Computed values

r2SCAN meta-GGA predicts that the (11-20) surface of AcCuF6 (R-3m) (3.6 Å film) has a calculated VBM–CBM gap of 1.5 eV.
DFT-LDA gives orthorhombic SnGe (Pmma) a calculated VBM–CBM gap of 0.0 eV.
HSE06 hybrid DFT predicts that the (100) surface of CaMgPt2Al (I-4m2) (6.1 Å film) has a calculated VBM–CBM gap of 0.0 eV.
HSE06+D3(BJ) gives monoclinic VNi2Te3 (P2_1/m) a calculated VBM–CBM gap of 0.0 eV.
HISS+SOC predicts that hexagonal V4Pd3 (P6/mmm) has a calculated VBM–CBM gap of 0.0 eV.
HISS gives an ultrathin sheet of monoclinic PbGe2Br6 (C2/m) (2 monolayers) a calculated VBM–CBM gap of 3.5 eV.
vdW-DF3-opt1 gives the (100) surface of RbBi2Br7 (P-1) (14.7 Å film) a calculated VBM–CBM gap of 2.3 eV.
HSE06 hybrid DFT gives PbBiO2F (P21/m) a calculated VBM–CBM gap of 3.3 eV.
DFT-LDA gives monoclinic Co3In2O8 (C2/m) a calculated VBM–CBM gap of 0.0 eV.
HSE06 hybrid DFT gives the (010) facet of monoclinic SrY2Ni4Ga2 (C2/m) (film 6.1 angstroms in thickness) a calculated VBM–CBM gap of 0.0 eV.
DFT-LDA predicts that the (100) facet of orthorhombic dicalcium plumbide (Ca2Pb) (Pnma) (film 14.7 angstroms in thickness) has a calculated VBM–CBM gap of 0.2 eV. In the lab, bulk Ca2Pb (PbCl2 type, Pnma) shows a band gap of 0.46 eV.
HSE06 hybrid DFT gives the (110) facet of tetragonal RuNi4Al5 (P4/m) (film 13.6 angstroms in thickness) a calculated VBM–CBM gap of 0.0 eV.
r2SCAN meta-GGA gives orthorhombic Mg2Hg3Te5 (F222) a calculated VBM–CBM gap of 0.7 eV.
GLLB-SC gives orthorhombic Ba2CaMgGe2 (Pmc2_1) a calculated VBM–CBM gap of 0.7 eV.
HSE06 hybrid DFT gives Ba2CN2BrCl (P1) a calculated VBM–CBM gap of 5.1 eV.
HSE06 hybrid DFT predicts that the (0001) facet of rhombohedral V4Mo (R-3m) (film 17.4 angstroms in thickness) has a calculated VBM–CBM gap of 0.0 eV.
HSE06 hybrid DFT gives the (110) facet of tetragonal Ca4Au5In (P4/mmm) (film 5.0 angstroms in thickness) a calculated VBM–CBM gap of 0.0 eV.
r2SCAN meta-GGA predicts that trigonal Ni3AuInBi (P3m1) has a calculated VBM–CBM gap of 0.0 eV.
DFT (PBEsol) gives the (100) facet of orthorhombic MgPtPd4 (Cmmm) (film 3.9 angstroms in thickness) a calculated VBM–CBM gap of 0.0 eV.
DFT (PBEsol) predicts that VW3B8 (P6/mmm) has a calculated VBM–CBM gap of 0.0 eV.
HSE06 hybrid DFT gives the (11-20) facet of rhombohedral chromium gallium carbide (Cr2GaC) (R-3m) (film 5.7 angstroms in thickness) a calculated VBM–CBM gap of 0.0 eV. As measured, bulk Cr2GaC (Cr2AlC type, P63/mmc) has a band gap of 0 eV (a metal, no gap).
HSE06 hybrid DFT gives the (100) facet of tetragonal Rh3In (I4/mmm) (film 5.9 angstroms in thickness) a calculated VBM–CBM gap of 0.0 eV.
r²SCAN+rVV10 predicts that the (11-20) surface of Sr2PdCuAs2 (P-6m2) (8.4 Å film) has a calculated VBM–CBM gap of 0.0 eV.
DFT (PBEsol) predicts that the (10-11) surface of hcp Al (P63/mmc) (15.3 Å film) has a calculated VBM–CBM gap of 0.0 eV. In experiments on bulk Al (phase not stated), the band gap is 0 eV (a metal, no gap).
DFT-LDA gives a (110) surface slab of Mg4In3Ga2 (thickness: approx. 8 Å, indexing: ordered cell, substitution: Cd for outermost In) a calculated VBM–CBM gap of 0.0 eV.
HISS+SOC gives the (100) facet of tetragonal Ti2WSi2 (P4/mbm) (film 9.7 angstroms in thickness) a calculated VBM–CBM gap of 0.0 eV.
HISS gives trigonal CuSnSb (P3m1) a calculated VBM–CBM gap of 0.0 eV.
r2SCAN meta-GGA gives the (110) facet of tetragonal CaYPt2 (P4/mmm) (film 4.9 angstroms in thickness) a calculated VBM–CBM gap of 0.0 eV.
HSE06 hybrid DFT gives the (001) facet of monoclinic barium metatitanate (BaTiO3) (C2/c) (film 11.9 angstroms in thickness) a calculated VBM–CBM gap of 5.3 eV. In the lab, bulk BaTiO3 (P4mm) shows a band gap of 3.4 eV.
HSE12s predicts that the (11-20) facet of hexagonal NbAuAl (P-6m2) (film 8.7 angstroms in thickness) has a calculated VBM–CBM gap of 0.0 eV.
EV93 predicts that the (010) facet of monoclinic CuCd2GaS4 (Cm) (film 9.7 angstroms in thickness) has a calculated VBM–CBM gap of 1.1 eV.
HSE06 hybrid DFT predicts that rhombohedral hafnium indium carbide (Hf2InC) (R3m) has a calculated VBM–CBM gap of 0.0 eV. Experimentally, Hf2InC (211 MAX phase, P63/mmc) has a band gap of 0 eV (a metal, no gap).